## BGaNSb (space group Pmm2)
PBEsol results
mean density of states in a window of roughly ±0.2 eV centred on EF: 0.182 states/eV per atom
mean Fermi velocity ⟨vF⟩: 8.479 10⁵ m/s

## O₂Si (space group I4₁/amd), at 4 GPa
vdW-DF results
enthalpy difference with respect to the P41212 structure: 123.4 meV per atom

## CaF₆MnRb₂ (space group P4/mmm)
PBE+U results
magnetic moment per atom: 0.00 Bohr magnetons per atom

## 6H-CSi, started as P63mc (form 2)
revPBE results
calculated smallest valence-to-conduction band gap at the same k-point: 3.168 eV
measured: CSi (3C, F-43m): smallest direct gap = 6.0 eV (298 K)

## Li2N2S3O3 (space group C2), +2% uniaxial strain along [100]
LDA results
remark: doubtful
hole effective mass (harmonic mean over directions): 1.817 mₑ

## AlB2-type TiB2 (space group P6/mmm), +1.12% shear strain between [0001] and [1-100]
PBE results
remark: without LO-TO splitting
ω_max(Γ): 884 cm⁻¹

## AlInO₃ (space group Pm3̄m)
PBE results
mean density of states in a window of roughly ±0.2 eV centred on EF: 0.267 states/eV per atom
Hill-averaged shear modulus GH: 81.54 GPa
Young's modulus (Voigt–Reuss–Hill average): 212.4 GPa
C11: 265.6 GPa
C12: 136.1 GPa
C44: 95.11 GPa

## CoF₃ (space group R3̄c)
r2SCAN results
mean density of states in a window of roughly ±0.4 eV centred on EF: 0.686 states/eV per atom
spin polarisation near the Fermi level: -94.56 %
largest on-site spin moment: 3.258 μB
measured: ordered moment = 4.4 μB (for Co, 4.2 K)

## Bi₂Sb₂Se₃Te₃ (space group R3m), +2% uniaxial strain along [1-100], other dimensions held
SevenNet-l3i5+D3(BJ) (machine-learned potential) results
E_strained − E_unstrained: 2.439 meV per atom
uniaxial stress σ (positive in tension): 1.290 GPa

## InLiPtSn (space group F4̄3m)
PBEsol results
density: 10.16 g/cm^3
average nearest-neighbor distance: 2.849 angstrom
unit cell dimension a: 6.579 angstrom
mean bond length between the In site and its 8 nearest neighbours: 2.849 angstrom

## SiWO5 (space group I4mm), at 9 GPa
HSE06 results
calculated smallest valence-to-conduction band gap at the same k-point: 3.264 eV

## DyLiPd₄ (space group F4̄3m), -2.25% biaxial strain in the (001) plane, other dimensions held
PBEsol results
average nearest-neighbor distance: 2.714 angstrom
shortest Pd nearest-neighbour distance: 2.560 angstrom
distance from Pd to its farthest first-shell neighbor: 2.605 angstrom

## MgZn3O4 (space group P3m1), -3% biaxial strain in the (0001) plane
PBE+D4 results
hole effective mass (harmonic mean over directions): 0.781 mₑ

## BiFe₂O₆P (space group R3m), spins alternating (10-11) planes
LDA results
remark: doubtful: it includes the strain energy of another functional's geometry
ΔE relative to the FM-initialized calculation: -17.06 meV per Fe atom

## C₂Na₂Pd (space group P3̄m1), +2.4% biaxial strain in the (0001) plane
LDA results
remark: doubtful
total (electronic + ionic) dielectric constant: 13.1

## InP (space group P6̄m2)
PBE results
ΔHf: 0.18 eV/atom
measured: InP (F-43m): formation enthalpy = -22 kcal/mol